Calculated properties

Within DFT (PBE), InSc7N8 in C2/m, #12 (+1% (010) biaxial strain, out-of-plane dimension fixed) is found to have a reciprocal of the direction-averaged inverse hole effective mass of 0.390 m0, a total energy per atom referenced to zero strain of 3.443 meV per atom and a mean in-plane stress σ_∥ (positive = tensile) of 4.620 GPa.